{"compound": "A-La2O3", "system": "(Hf_La–Sr_La) defect complex, 0 charge state, on the oxygen site with 4 lanthanum neighbors between 2.37 and 2.45 Å", "method": "DFT (r2SCAN)", "remark": "such values missed their lab check, which had only other elements", "La 3d binding energy shift relative to defect-free bulk in the initial-state approximation (single atom 2.3 Å from the defect centre) [eV]": -0.08, "La 3d binding energy shift relative to defect-free bulk in the initial-state approximation (single atom 3.1 Å from the defect centre) [eV]": -0.03, "La 3d binding energy shift relative to defect-free bulk in the initial-state approximation (single atom 3.6 Å from the defect centre) [eV]": -0.01, "La 3d binding energy shift relative to defect-free bulk in the initial-state approximation (single atom 4.6 Å from the defect centre) [eV]": 0.21, "La 3d binding energy shift relative to defect-free bulk in the initial-state approximation (single atom 4.7 Å from the defect centre) [eV]": -0.05, "La 3d binding energy shift relative to defect-free bulk in the initial-state approximation (single atom 5.1 Å from the defect centre) [eV]": -0.22}